## reaction NiCp(NO)* + H* → Ni(NO)* + CpH* on Si-terminated NiSi2(111)
rev-vdW-DF2 results
remark: a much lower path may exist
Ni-C bond length in the transition state (breaking bond): 2.31 angstrom
C-H separation at the saddle point for the nascent bond: 1.60 angstrom
abs(ν_imag) at the TS, rigid slab: 404 1/cm
q_ads(TS), net Bader charge: -1.04 e
ZPE difference between transition state and initial state: -0.12 eV